Q: What does RPBE//rev-vdW-DF2 give for CCH<sub>2</sub>CH<sub>2</sub>CCCH<sub>2</sub>CHC* → CH<sub>2</sub>CCCH<sub>2</sub>CHC* + CH<sub>2</sub>C* on Ir(211) (remark: not checked against measurements)?
A: The energy change of the surface reaction, each species adsorbed on its own is 0.16 eV.

Task: estimate the rev-vdW-DF2//r2SCAN+rVV10 result for the reaction Ru(tmm)(CO)3 → C7H5O3Ru* + H* (by C-H scission; Ru(tmm)(CO)3 = tricarbonyl(trimethylenemethane)ruthenium) at a full inhibitor layer of pyridine (bound by pyridine → pyridine*; 2.5 per nm²) on clean Ru(0001) surface (1.57 nm² of surface per supercell) (remark: not checked against measurements; the inhibitors move aside, over an unknown barrier).
Answer: ΔE<sub>rxn</sub> (separated reactants → adsorbed products) -0.06 eV

Task: estimate the ωB97M-V//r2SCAN+rVV10 result for the reaction N-H* + Ti(NMe2)4 → N-Ti(NMe2)3* + HNMe2 (Ti(NMe2)4 = tetrakis(dimethylamido)titanium) on amorphous Si<sub>3</sub>N<sub>4</sub> with 4.3 NH<sub>2</sub> and 4.3 NH per 100 Å² of surface (1.16 nm² of surface per supercell) (remark: not checked against measurements; its edge-sharing tetrahedra may be unusually reactive; one patch of a glass that a learned potential made; the slab has a lower form).
Answer: ΔE<sub>rxn</sub> (separated reactants → adsorbed products) -0.95 eV, reaction energy from the separated reactants to the separated products -0.77 eV and gaseous product desorption energy 0.18 eV

Task: estimate the optB88-vdW//rev-vdW-DF2 result for the reaction CH3C(O)CHCHCHCH* + O* → CH2C(O)CHCHCHCH* + OH* on Rh(111) (remark: not checked against measurements).
Answer: energy change of the surface reaction, each species adsorbed on its own 0.05 eV

Task: estimate the optB88-vdW//rev-vdW-DF2 result for the reaction cyclo[C(CH2CH3)(O)CHCHCHCHCH]* → cyclo[C(CH2CH3)(O)CCHCHCHCH]* + H* on Mo(321) (remark: not checked against measurements).
Answer: energy change of the surface reaction, each species adsorbed on its own -0.26 eV

Q: What does optB88-vdW//rev-vdW-DF2 give for the RhF<sub>2</sub>* + H* → RhF* + HF* step on the (110) surface of RhAl with mixed Al/Rh termination (remark: this method puts whole depositions too far uphill)?
A: The energy change of the surface reaction, each species adsorbed on its own is 1.33 eV.

Task: estimate the rev-vdW-DF2//r2SCAN+rVV10 result for the reaction O-Hf(OEt)3* → O-Hf(OH)(OEt)2* + CH2=CH2 (alkene elimination; following O-H* + Hf(OEt)4 → O-Hf(OEt)3* + EtOH; the grafted Hf is bonded to one O and one OH of the surface) on α-cristobalite SiO<sub>2</sub>(101) surface with a single-silanol density of 4.9 nm⁻² (slab model with a 1.63 nm² lateral cell) (remark: not checked against measurements).
Answer: energy of reaction to the separated products 0.86 eV, reaction energy to the separated products at the best site found 0.80 eV, ΔE<sub>rxn</sub> (adsorbed products, before desorption) 0.58 eV and ΔE<sub>des</sub> of the gaseous product 0.29 eV

Q: What does RPBE//r2SCAN+rVV10 give for the reaction CoCp2 → Co(C5H5)* + C5H5* (CoCp2 = bis(cyclopentadienyl)cobalt) on clean Cu(111) surface (0.88 nm² of surface per supercell) (remark: not checked against measurements)?
A: The ΔE<sub>rxn</sub> (separated reactants → adsorbed products) is 0.75 eV.

Q: What does RPBE//rev-vdW-DF2 give for the reaction PH3* → PH2* + H* on Si-terminated PtSi(011) (axes b < a < c) (remark: not checked against measurements)?
A: The energy change of the surface reaction, each species adsorbed on its own is -0.96 eV.

Task: estimate the optB88-vdW//rev-vdW-DF2 result for the SiF<sub>3</sub>CH<sub>3</sub>* → CH<sub>3</sub>* + SiF<sub>3</sub>* step on Si-terminated RhSi(011), MnP prototype, with b < a < c (remark: not checked against measurements).
Answer: energy change of the surface reaction, each species adsorbed on its own -0.75 eV

Task: estimate the HSE06-D3(BJ)//r2SCAN+rVV10 result for the reaction O-[C3H9Si]* + HfCp2Cl2 → O-Hf(C5H5)2Cl* + [C3H9Si]Cl (HfCp2Cl2 = dichlorobis(cyclopentadienyl)hafnium) at a full inhibitor layer of (dimethylamino)trimethylsilane (bound by SiMe3(NMe2) + H* → SiC3H9* + C2H7N; 2.5 per nm²) on a-HfO<sub>2</sub> with a surface OH coverage of 6.7 per nm² (1.19 nm² of surface per supercell) (remark: not checked against measurements; one patch of a glass that a learned potential made).
Answer: reaction energy from the separated reactants to the separated products 0.12 eV

Q: What does rev-vdW-DF2 on r2SCAN+rVV10 geometries give for the reaction Si-O + H2 → Si-H + H-O of one molecule with one Si-O bond in amorphous Si2N2O (at one 1.63 Å bond picked for a low transition state, with the attacked Si bonded to 3 O and 1 N, and the leaving O to 2 Si at an angle of 120° to the bond) (remark: the same calculation in r2SCAN+rVV10 missed its lab check on reaction energies; a learned potential made the glass; the attacked bond doesn't fully break)?
A: The energy of the product minus that of the free molecule plus the empty glass is 0.44 eV.